Relaxed structures from a DFT study of Co(acac)3 adsorbed on Co/Si-terminated CoSi(100) precovered with 1.3 acac per nm²

They can include metastable forms and reference structures, such as a clean host or a free molecule. Learned potentials proposed many of the starting structures, and made any amorphous part.

A slab (C25Co65H35O10Si64), relaxed in rev-vdW-DF2 with the first 64 atoms held:
199
Lattice="12.4992 0 0 0 12.4992 0 0 0 32.5" pbc="T T F"
Co 0 2.219 6
Co 6.25 2.219 6
Co 3.125 5.344 6
Co 9.374 5.344 6
Co 0 8.469 6
Co 6.25 8.469 6
Co 3.125 11.594 6
Co 9.374 11.594 6
Si 0.983 0 6.055
Si 7.232 0 6.055
Si 4.107 3.125 6.055
Si 10.357 3.125 6.055
Si 0.983 6.25 6.055
Si 7.232 6.25 6.055
Si 4.107 9.374 6.055
Si 10.357 9.374 6.055
Si 4.687 0.58 6.874
Si 10.937 0.58 6.874
Co 2.468 1.562 6.929
Co 8.718 1.562 6.929
Si 1.562 3.704 6.874
Si 7.812 3.704 6.874
Co 5.593 4.687 6.929
Co 11.842 4.687 6.929
Si 4.687 6.829 6.874
Si 10.937 6.829 6.874
Co 2.468 7.812 6.929
Co 8.718 7.812 6.929
Si 1.562 9.954 6.874
Si 7.812 9.954 6.874
Co 5.593 10.937 6.929
Co 11.842 10.937 6.929
Co 4.687 2.468 8.21
Co 10.937 2.468 8.21
Co 1.562 5.593 8.21
Co 7.812 5.593 8.21
Co 4.687 8.718 8.21
Co 10.937 8.718 8.21
Co 1.562 11.842 8.21
Co 7.812 11.842 8.21
Si 0.58 1.562 8.264
Si 6.829 1.562 8.264
Si 3.704 4.687 8.264
Si 9.954 4.687 8.264
Si 0.58 7.812 8.264
Si 6.829 7.812 8.264
Si 3.704 10.937 8.264
Si 9.954 10.937 8.264
Co 5.344 0 9.139
Co 11.594 0 9.139
Si 3.125 0.983 9.084
Si 9.374 0.983 9.084
Co 2.219 3.125 9.139
Co 8.469 3.125 9.139
Si 0 4.107 9.084
Si 6.25 4.107 9.084
Co 5.344 6.25 9.139
Co 11.594 6.25 9.139
Si 3.125 7.232 9.084
Si 9.374 7.232 9.084
Co 2.219 9.374 9.139
Co 8.469 9.374 9.139
Si 0 10.357 9.084
Si 6.25 10.357 9.084
Co 0.021 2.22 10.433
Co 6.242 2.207 10.434
Co 3.135 5.325 10.42
Co 9.399 5.363 10.424
Co 0.001 8.466 10.422
Co 6.266 8.481 10.418
Co 3.142 11.601 10.412
Co 9.399 11.587 10.427
Si 4.106 3.1 10.533
Si 10.367 3.131 10.473
Si 7.237 6.245 10.489
Si 0.98 6.252 10.475
Si 4.107 9.391 10.48
Si 10.354 9.376 10.513
Si 0.979 12.487 10.493
Si 7.241 12.494 10.474
Si 10.973 0.547 11.339
Si 4.691 0.591 11.339
Co 2.492 1.524 11.323
Co 8.754 1.522 11.287
Si 1.575 3.701 11.281
Si 7.822 3.683 11.279
Co 11.836 4.702 11.332
Si 4.696 6.815 11.271
Si 10.956 6.822 11.33
Co 2.483 7.769 11.285
Si 1.561 9.918 11.28
Si 7.829 9.945 11.326
Co 5.587 10.967 11.317
Co 5.615 4.623 11.357
Co 8.717 7.81 11.377
Co 11.841 10.911 11.38
Co 10.979 2.5 12.578
Co 1.594 5.633 12.583
Co 7.868 5.577 12.58
Co 10.929 8.682 12.626
Co 4.735 8.759 12.578
Co 1.578 11.785 12.581
Co 7.868 11.843 12.587
Si 6.839 7.808 12.744
Si 0.593 1.521 12.808
Si 6.885 1.534 12.752
Co 4.696 2.429 12.806
Si 3.715 4.695 12.785
Si 0.567 7.794 12.835
Si 9.981 4.682 12.852
Si 3.735 10.932 12.851
Si 9.974 10.869 12.905
Co 8.527 3.033 13.346
Co 5.345 6.22 13.345
Co 2.254 9.283 13.342
Si 9.479 0.915 13.421
Co 2.179 3.087 13.367
Si 0.098 4.025 13.404
Si 3.244 7.183 13.412
Si 6.275 10.371 13.437
Si 3.042 0.836 13.519
Co 11.612 12.423 13.535
Co 5.367 12.462 13.542
Si 6.422 4.069 13.561
Co 11.597 6.151 13.617
Si 9.448 7.129 13.565
Co 8.357 9.302 13.627
Si 0.094 10.232 13.585
C 4.996 2.601 14.912
O 6.082 3.516 15.142
O 3.108 0.528 15.216
H 6.21 6.776 15.201
C 5.406 1.202 15.257
H 2.813 2.843 15.32
O 8.862 7.112 15.264
C 7.893 8.162 15.287
O 12.298 9.971 15.282
C 4.452 0.168 15.422
O 12.115 0.382 15.453
H 1.571 6.057 15.521
H 3.863 4.281 15.62
O 11.475 6.433 15.634
H 6.395 1.094 15.716
C 3.81 3.186 15.683
H 5.778 8.448 15.693
C 8.384 9.439 15.723
C 6.549 7.67 15.774
C 12.083 5.273 15.896
H 1.903 8.446 15.925
H 7.633 10.202 15.946
H 10.155 11.66 16.018
H 8.426 2.742 16.132
H 1.53 4.383 16.143
H 4.09 10.638 16.071
H 11.916 3.161 16.201
C 11.375 4.103 16.238
C 1.05 5.365 16.196
C 0.678 10.141 16.26
C 0.403 0.138 16.411
C 9.608 9.634 16.447
C 4.609 11.547 16.413
H 9.971 1.9 16.505
C 10.033 4.06 16.62
H 5.671 11.316 16.579
H 1.175 2.115 16.681
C 9.322 2.744 16.779
H 3.855 2.891 16.75
Co 9.975 6.856 16.804
H 6.657 7.345 16.818
O 10.418 8.723 16.807
C 1.315 8.889 16.756
C 0.957 11.372 16.789
O 9.327 5.093 16.918
C 9.909 11.035 16.892
H 0.532 8.157 17.008
H 1.13 5.741 17.232
C 0.771 1.304 17.301
H 9.019 11.474 17.371
H 4.161 11.852 17.378
H 1.978 9.064 17.614
H 10.755 11.046 17.589
H 1.665 11.394 17.617
H 12.372 1.683 17.812
H 8.963 2.631 17.814
O 8.557 7.32 17.959
H 1.521 1.031 18.054
O 11.243 6.595 18.177
C 8.648 7.405 19.232
C 11.029 6.78 19.423
H 6.985 8.733 19.484
H 6.603 7.021 19.732
C 7.363 7.795 19.918
C 9.805 7.168 19.984
H 0.526 7.262 20.022
H 0.128 5.539 20.124
C 12.233 6.551 20.3
H 7.495 7.919 20.998
H 9.749 7.285 21.064
H 11.998 6.67 21.363

A slab (C25Co65H35O10Si64, net moment 3.1 μB), relaxed in rev-vdW-DF2 with the first 64 atoms held:
199
Lattice="12.4992 0 0 0 12.4992 0 0 0 32.5" pbc="T T F"
Co 0 2.219 6
Co 6.25 2.219 6
Co 3.125 5.344 6
Co 9.374 5.344 6
Co 0 8.469 6
Co 6.25 8.469 6
Co 3.125 11.594 6
Co 9.374 11.594 6
Si 0.983 0 6.055
Si 7.232 0 6.055
Si 4.107 3.125 6.055
Si 10.357 3.125 6.055
Si 0.983 6.25 6.055
Si 7.232 6.25 6.055
Si 4.107 9.374 6.055
Si 10.357 9.374 6.055
Si 4.687 0.58 6.874
Si 10.937 0.58 6.874
Co 2.468 1.562 6.929
Co 8.718 1.562 6.929
Si 1.562 3.704 6.874
Si 7.812 3.704 6.874
Co 5.593 4.687 6.929
Co 11.842 4.687 6.929
Si 4.687 6.829 6.874
Si 10.937 6.829 6.874
Co 2.468 7.812 6.929
Co 8.718 7.812 6.929
Si 1.562 9.954 6.874
Si 7.812 9.954 6.874
Co 5.593 10.937 6.929
Co 11.842 10.937 6.929
Co 4.687 2.468 8.21
Co 10.937 2.468 8.21
Co 1.562 5.593 8.21
Co 7.812 5.593 8.21
Co 4.687 8.718 8.21
Co 10.937 8.718 8.21
Co 1.562 11.842 8.21
Co 7.812 11.842 8.21
Si 0.58 1.562 8.264
Si 6.829 1.562 8.264
Si 3.704 4.687 8.264
Si 9.954 4.687 8.264
Si 0.58 7.812 8.264
Si 6.829 7.812 8.264
Si 3.704 10.937 8.264
Si 9.954 10.937 8.264
Co 5.344 0 9.139
Co 11.594 0 9.139
Si 3.125 0.983 9.084
Si 9.374 0.983 9.084
Co 2.219 3.125 9.139
Co 8.469 3.125 9.139
Si 0 4.107 9.084
Si 6.25 4.107 9.084
Co 5.344 6.25 9.139
Co 11.594 6.25 9.139
Si 3.125 7.232 9.084
Si 9.374 7.232 9.084
Co 2.219 9.374 9.139
Co 8.469 9.374 9.139
Si 0 10.357 9.084
Si 6.25 10.357 9.084
Co 0.046 2.212 10.42
Co 6.262 2.22 10.424
Co 3.142 5.342 10.422
Co 9.394 5.346 10.394
Co 0.003 8.465 10.426
Co 6.261 8.477 10.424
Co 3.154 11.614 10.43
Co 9.394 11.594 10.429
Si 7.238 0.008 10.491
Si 4.118 3.118 10.511
Si 10.373 3.113 10.457
Si 0.985 6.253 10.48
Si 7.228 6.251 10.45
Si 4.109 9.386 10.477
Si 10.354 9.358 10.503
Si 0.995 12.496 10.495
Si 10.979 0.539 11.315
Si 4.733 0.573 11.337
Co 8.725 1.564 11.322
Si 1.598 3.689 11.322
Si 7.793 3.671 11.312
Co 5.591 4.671 11.34
Co 11.856 4.683 11.303
Si 4.718 6.801 11.316
Si 10.935 6.804 11.328
Co 2.457 7.806 11.317
Co 8.717 7.785 11.297
Si 1.576 9.919 11.319
Si 7.814 9.953 11.291
Co 5.6 10.941 11.337
Co 2.485 1.556 11.399
Co 11.846 10.893 11.361
Co 11.014 2.458 12.538
Co 7.827 5.582 12.494
Co 4.756 2.465 12.631
Co 1.584 5.607 12.592
Co 10.921 8.643 12.625
Co 4.71 8.724 12.574
Co 1.584 11.795 12.582
Co 7.866 11.87 12.607
Si 9.951 4.671 12.668
Si 3.736 4.642 12.823
Si 6.823 7.771 12.799
Si 3.72 10.892 12.843
Si 9.967 10.881 12.818
Si 0.607 1.49 12.856
Si 6.879 1.584 12.891
Si 0.539 7.742 12.859
Si 9.472 0.919 13.411
Si 0.089 4 13.388
Si 3.197 7.145 13.381
Co 8.417 9.335 13.39
Si 3.224 0.851 13.496
Co 8.653 3.046 13.498
Co 5.337 6.14 13.531
Co 2.23 9.225 13.518
Si 0.062 10.225 13.529
Si 6.33 10.28 13.456
Co 5.383 12.383 13.536
Co 11.571 12.402 13.507
Co 2.183 3.093 13.572
Co 11.486 6.03 13.637
Si 9.304 7.207 13.556
Si 6.501 4.115 13.726
C 9.571 4.009 15.143
C 10.072 5.434 15.052
O 9.044 6.415 15.102
H 12.133 6.332 15.258
C 3.035 1 15.421
H 10.384 3.34 15.45
C 8.275 3.457 15.429
O 7.099 4.26 15.447
O 2.243 9.694 15.417
O 5.334 0.391 15.456
O 2.751 3.403 15.454
O 5.564 6.443 15.498
C 12.39 10.002 15.523
O 11.239 12.069 15.527
C 2.184 2.245 15.564
H 12.095 8.94 15.638
H 2.509 0.083 15.732
H 3.129 5.72 15.79
H 0.244 1.309 15.933
C 11.27 5.836 15.873
C 4.395 1.005 16.02
C 11.352 10.926 16.038
H 7.351 1.616 16.107
C 1.267 10.131 16.071
H 0.316 3.074 16.24
C 4.717 7.14 16.207
C 0.874 2.13 16.307
H 2.56 7.354 16.309
H 9.108 1.709 16.394
C 8.173 2.29 16.384
H 11.753 4.998 16.389
C 3.338 6.586 16.43
Co 7.337 6.066 16.535
H 9.68 9.727 16.534
H 10.979 6.619 16.588
H 7.08 10.786 16.576
O 7.453 8.064 16.756
C 5.091 8.336 16.821
H 4.907 2.846 16.921
C 6.419 8.789 16.963
C 10.347 10.459 17.037
C 4.688 1.81 17.247
H 4.294 8.954 17.233
H 1.093 1.934 17.376
H 7.982 2.675 17.404
C 6.667 10.205 17.419
C 1.51 10.757 17.412
H 9.735 11.295 17.398
H 3.307 6.232 17.477
H 0.993 11.729 17.48
H 2.585 10.889 17.593
O 8.857 5.463 17.661
H 5.743 10.7 17.747
H 5.57 1.42 17.77
H 3.818 1.856 17.918
H 10.813 9.922 17.878
O 6.049 5.516 17.984
H 1.085 10.118 18.205
H 7.408 10.216 18.232
H 10.58 3.724 18.732
C 8.807 4.921 18.818
C 6.333 4.984 19.105
H 4.399 4.109 19.423
C 10.142 4.496 19.386
H 10.835 5.351 19.382
C 7.634 4.677 19.552
C 5.151 4.672 19.997
H 4.677 5.615 20.31
H 10.062 4.097 20.404
H 7.737 4.203 20.528
H 5.433 4.103 20.892

A slab (C25Co65H35O10Si64), relaxed in rev-vdW-DF2 with the first 64 atoms held:
199
Lattice="12.4992 0 0 0 12.4992 0 0 0 32.5" pbc="T T F"
Co 0 2.219 6
Co 6.25 2.219 6
Co 3.125 5.344 6
Co 9.374 5.344 6
Co 0 8.469 6
Co 6.25 8.469 6
Co 3.125 11.594 6
Co 9.374 11.594 6
Si 0.983 0 6.055
Si 7.232 0 6.055
Si 4.107 3.125 6.055
Si 10.357 3.125 6.055
Si 0.983 6.25 6.055
Si 7.232 6.25 6.055
Si 4.107 9.374 6.055
Si 10.357 9.374 6.055
Si 4.687 0.58 6.874
Si 10.937 0.58 6.874
Co 2.468 1.562 6.929
Co 8.718 1.562 6.929
Si 1.562 3.704 6.874
Si 7.812 3.704 6.874
Co 5.593 4.687 6.929
Co 11.842 4.687 6.929
Si 4.687 6.829 6.874
Si 10.937 6.829 6.874
Co 2.468 7.812 6.929
Co 8.718 7.812 6.929
Si 1.562 9.954 6.874
Si 7.812 9.954 6.874
Co 5.593 10.937 6.929
Co 11.842 10.937 6.929
Co 4.687 2.468 8.21
Co 10.937 2.468 8.21
Co 1.562 5.593 8.21
Co 7.812 5.593 8.21
Co 4.687 8.718 8.21
Co 10.937 8.718 8.21
Co 1.562 11.842 8.21
Co 7.812 11.842 8.21
Si 0.58 1.562 8.264
Si 6.829 1.562 8.264
Si 3.704 4.687 8.264
Si 9.954 4.687 8.264
Si 0.58 7.812 8.264
Si 6.829 7.812 8.264
Si 3.704 10.937 8.264
Si 9.954 10.937 8.264
Co 5.344 0 9.139
Co 11.594 0 9.139
Si 3.125 0.983 9.084
Si 9.374 0.983 9.084
Co 2.219 3.125 9.139
Co 8.469 3.125 9.139
Si 0 4.107 9.084
Si 6.25 4.107 9.084
Co 5.344 6.25 9.139
Co 11.594 6.25 9.139
Si 3.125 7.232 9.084
Si 9.374 7.232 9.084
Co 2.219 9.374 9.139
Co 8.469 9.374 9.139
Si 0 10.357 9.084
Si 6.25 10.357 9.084
Co 0.021 2.22 10.433
Co 6.242 2.207 10.434
Co 3.135 5.325 10.42
Co 9.399 5.363 10.424
Co 0.001 8.466 10.422
Co 6.266 8.481 10.418
Co 3.142 11.601 10.412
Co 9.399 11.587 10.427
Si 4.106 3.1 10.533
Si 10.367 3.131 10.473
Si 7.237 6.245 10.489
Si 0.98 6.252 10.475
Si 4.107 9.391 10.48
Si 10.354 9.376 10.513
Si 0.979 12.487 10.493
Si 7.241 12.494 10.474
Si 10.973 0.547 11.339
Si 4.691 0.591 11.339
Co 2.492 1.524 11.323
Co 8.754 1.523 11.287
Si 1.575 3.702 11.281
Si 7.822 3.683 11.279
Co 11.836 4.702 11.332
Si 4.696 6.816 11.271
Si 10.956 6.822 11.33
Co 2.483 7.769 11.285
Si 1.561 9.918 11.28
Si 7.829 9.945 11.326
Co 5.587 10.967 11.317
Co 5.615 4.623 11.357
Co 8.717 7.81 11.377
Co 11.841 10.911 11.38
Co 10.979 2.501 12.578
Co 1.593 5.633 12.584
Co 7.868 5.577 12.579
Co 10.928 8.683 12.626
Co 4.734 8.759 12.578
Co 1.578 11.785 12.581
Co 7.868 11.844 12.587
Si 6.839 7.808 12.744
Si 0.592 1.522 12.808
Si 6.885 1.534 12.752
Co 4.696 2.429 12.806
Si 3.715 4.695 12.785
Si 0.567 7.794 12.836
Si 9.981 4.682 12.853
Si 3.735 10.932 12.851
Si 9.974 10.869 12.905
Co 8.526 3.033 13.347
Co 5.345 6.22 13.345
Co 2.253 9.283 13.343
Si 9.479 0.915 13.421
Co 2.179 3.088 13.368
Si 0.098 4.025 13.405
Si 3.244 7.183 13.412
Si 6.274 10.371 13.437
Si 3.042 0.837 13.519
Co 11.612 12.423 13.535
Co 5.367 12.463 13.543
Si 6.422 4.07 13.561
Co 11.596 6.151 13.617
Si 9.448 7.129 13.566
Co 8.356 9.302 13.626
Si 0.093 10.232 13.585
C 4.995 2.602 14.911
O 6.08 3.518 15.142
O 3.107 0.529 15.216
H 6.209 6.773 15.198
C 5.404 1.203 15.257
H 2.811 2.845 15.319
O 8.861 7.112 15.264
C 7.89 8.161 15.286
O 12.297 9.972 15.281
C 4.451 0.17 15.422
O 12.116 0.382 15.453
H 1.569 6.054 15.524
H 3.862 4.282 15.62
O 11.474 6.433 15.637
H 6.394 1.096 15.716
C 3.808 3.187 15.682
H 5.775 8.445 15.691
C 8.379 9.439 15.722
C 6.547 7.668 15.771
C 12.08 5.273 15.902
H 1.904 8.448 15.924
H 7.627 10.201 15.945
H 10.16 11.659 16.011
H 8.425 2.746 16.128
H 1.527 4.381 16.15
H 4.09 10.639 16.072
H 11.912 3.163 16.21
C 11.372 4.105 16.245
C 1.048 5.365 16.201
C 0.677 10.142 16.26
C 0.404 0.138 16.411
C 9.604 9.636 16.444
C 4.608 11.548 16.413
H 9.966 1.903 16.511
C 10.029 4.063 16.625
H 5.67 11.318 16.58
H 1.173 2.117 16.678
H 3.853 2.892 16.75
C 9.317 2.747 16.781
Co 9.973 6.86 16.805
H 6.654 7.341 16.816
O 10.415 8.726 16.804
C 1.314 8.888 16.755
C 0.956 11.372 16.79
O 9.324 5.096 16.921
C 9.905 11.038 16.886
H 0.531 8.156 17.005
H 1.129 5.742 17.236
C 0.775 1.304 17.299
H 9.013 11.482 17.356
H 4.16 11.853 17.378
H 1.975 9.063 17.614
H 10.746 11.051 17.589
H 1.664 11.393 17.618
H 12.377 1.681 17.816
H 8.95 2.635 17.814
H 1.529 1.033 18.048
O 8.552 7.324 17.957
O 11.239 6.607 18.181
C 8.645 7.431 19.227
C 11.03 6.821 19.423
H 6.979 8.758 19.467
H 6.601 7.048 19.729
C 7.359 7.824 19.909
C 9.806 7.216 19.98
H 0.51 7.361 20.026
H 0.166 5.625 20.121
C 12.239 6.623 20.3
H 7.489 7.958 20.989
H 9.752 7.355 21.058
H 11.999 6.733 21.364

A slab (C25Co65H35O10Si64, net moment 3.1 μB), relaxed in rev-vdW-DF2 with the first 64 atoms held:
199
Lattice="12.4992 0 0 0 12.4992 0 0 0 32.5" pbc="T T F"
Co 0 2.219 6
Co 6.25 2.219 6
Co 3.125 5.344 6
Co 9.374 5.344 6
Co 0 8.469 6
Co 6.25 8.469 6
Co 3.125 11.594 6
Co 9.374 11.594 6
Si 0.983 0 6.055
Si 7.232 0 6.055
Si 4.107 3.125 6.055
Si 10.357 3.125 6.055
Si 0.983 6.25 6.055
Si 7.232 6.25 6.055
Si 4.107 9.374 6.055
Si 10.357 9.374 6.055
Si 4.687 0.58 6.874
Si 10.937 0.58 6.874
Co 2.468 1.562 6.929
Co 8.718 1.562 6.929
Si 1.562 3.704 6.874
Si 7.812 3.704 6.874
Co 5.593 4.687 6.929
Co 11.842 4.687 6.929
Si 4.687 6.829 6.874
Si 10.937 6.829 6.874
Co 2.468 7.812 6.929
Co 8.718 7.812 6.929
Si 1.562 9.954 6.874
Si 7.812 9.954 6.874
Co 5.593 10.937 6.929
Co 11.842 10.937 6.929
Co 4.687 2.468 8.21
Co 10.937 2.468 8.21
Co 1.562 5.593 8.21
Co 7.812 5.593 8.21
Co 4.687 8.718 8.21
Co 10.937 8.718 8.21
Co 1.562 11.842 8.21
Co 7.812 11.842 8.21
Si 0.58 1.562 8.264
Si 6.829 1.562 8.264
Si 3.704 4.687 8.264
Si 9.954 4.687 8.264
Si 0.58 7.812 8.264
Si 6.829 7.812 8.264
Si 3.704 10.937 8.264
Si 9.954 10.937 8.264
Co 5.344 0 9.139
Co 11.594 0 9.139
Si 3.125 0.983 9.084
Si 9.374 0.983 9.084
Co 2.219 3.125 9.139
Co 8.469 3.125 9.139
Si 0 4.107 9.084
Si 6.25 4.107 9.084
Co 5.344 6.25 9.139
Co 11.594 6.25 9.139
Si 3.125 7.232 9.084
Si 9.374 7.232 9.084
Co 2.219 9.374 9.139
Co 8.469 9.374 9.139
Si 0 10.357 9.084
Si 6.25 10.357 9.084
Co 0.021 2.229 10.431
Co 6.262 2.213 10.421
Co 3.141 5.343 10.424
Co 9.401 5.359 10.435
Co 0.013 8.455 10.427
Co 6.262 8.471 10.418
Co 3.134 11.594 10.424
Co 9.394 11.588 10.416
Si 7.238 0.002 10.464
Si 4.108 3.114 10.484
Si 10.366 3.132 10.49
Si 0.992 6.252 10.492
Si 7.24 6.252 10.493
Si 4.102 9.363 10.486
Si 10.358 9.357 10.497
Si 0.987 12.497 10.483
Si 4.702 0.551 11.315
Si 10.946 0.572 11.296
Co 2.473 1.541 11.345
Co 8.742 1.538 11.293
Si 1.604 3.697 11.325
Si 7.826 3.688 11.296
Co 5.611 4.643 11.307
Co 11.854 4.694 11.334
Si 4.684 6.801 11.3
Si 10.964 6.814 11.34
Co 2.469 7.797 11.348
Si 1.576 9.923 11.329
Si 7.834 9.941 11.302
Co 5.585 10.924 11.307
Co 11.848 10.909 11.288
Co 8.73 7.801 11.38
Co 4.707 2.443 12.59
Co 10.978 2.49 12.616
Co 1.625 5.625 12.613
Co 7.878 5.592 12.593
Co 4.709 8.697 12.597
Co 10.957 8.701 12.627
Co 1.585 11.841 12.591
Co 7.849 11.859 12.556
Si 0.594 1.518 12.815
Si 6.846 1.52 12.785
Si 3.719 4.651 12.833
Si 9.973 4.668 12.844
Si 6.847 7.795 12.783
Si 3.703 10.886 12.817
Si 9.963 10.909 12.828
Si 0.577 7.754 12.855
Si 9.458 0.917 13.438
Co 8.453 3.045 13.411
Si 0.098 4.036 13.402
Si 6.344 4.024 13.447
Co 5.392 6.152 13.364
Si 0.036 10.305 13.413
Si 6.303 10.28 13.388
Co 11.571 12.439 13.411
Si 3.209 0.866 13.522
Co 2.204 3.027 13.509
Co 2.212 9.25 13.516
Co 5.387 12.355 13.483
Co 11.598 6.121 13.599
Si 3.246 7.167 13.603
Si 9.466 7.167 13.595
Co 8.404 9.365 13.55
O 3.515 6.69 15.294
O 8.932 7.253 15.265
C 8.081 8.39 15.315
O 5.527 0.408 15.354
H 6.253 7.243 15.363
O 2.08 9.494 15.442
C 3.183 0.697 15.545
O 1.911 2.682 15.476
H 1.655 5.304 15.618
O 11.548 6.179 15.595
C 8.691 9.657 15.613
H 11.094 11.604 15.656
H 2.981 12.125 15.729
C 4.581 0.995 15.934
C 6.752 8.051 15.928
H 6.078 8.922 15.95
H 8.004 10.471 15.861
H 8.571 2.636 16.026
C 2.164 1.617 16.087
C 12.093 5.135 16.201
C 10.017 9.832 16.154
H 4.732 3.049 16.345
O 10.833 8.899 16.398
C 1.039 5.266 16.527
C 3.679 7.062 16.545
C 10.445 11.234 16.488
C 11.334 4.039 16.601
C 2.275 9.188 16.646
H 9.597 11.928 16.565
C 9.932 4.08 16.806
H 5.329 5.71 16.82
C 4.91 2.099 16.887
H 11.858 3.119 16.853
O 9.279 5.161 16.927
Co 10.152 6.996 16.921
H 0.485 0.698 17.003
C 9.156 2.798 16.955
H 6.936 7.703 16.956
H 9.81 1.926 17.09
H 1.144 6.228 17.052
H 5.969 2.059 17.166
H 1.39 4.452 17.172
C 3.147 8.174 17.159
C 1.377 1.274 17.317
H 1.262 10.967 17.291
C 4.424 6.036 17.353
H 11.043 11.238 17.41
H 3.779 5.15 17.474
H 0.468 9.447 17.726
C 1.45 9.95 17.656
H 4.266 2.101 17.779
H 1.026 2.181 17.826
H 8.441 2.878 17.787
H 1.95 0.645 18.012
O 8.854 7.812 18.189
H 3.318 8.221 18.235
H 4.702 6.411 18.346
O 11.511 6.86 18.365
H 1.908 9.977 18.654
C 9.138 8.32 19.324
H 7.716 9.922 19.308
C 11.47 7.456 19.493
H 1.1 7.548 19.741
C 10.377 8.196 19.98
C 8.023 9.104 19.979
H 7.147 8.45 20.11
C 0.212 7.311 20.345
H 0.309 6.261 20.662
H 10.482 8.67 20.956
H 8.311 9.521 20.951
H 0.189 7.949 21.237
